DFT results

second intermediate in the aqueous cleavage of the Si-N bond of Si(NH2)(OH)2-NH2 (a cluster model of silicon nitride) by F⁻, 3 further explicit waters, etchant at 1 mol/L, associative path; at this point: adduct by ωB97M-V/SMD//B3LYP-D4 -> Wiberg bond index (WBI) for the Si-N bond to the departing group 0.39, q_IAO(central Si) 1.85 e, IAO charge q(N) of the leaving atom -0.77 e, Wiberg bond index of the newly formed Si–F bond 0.48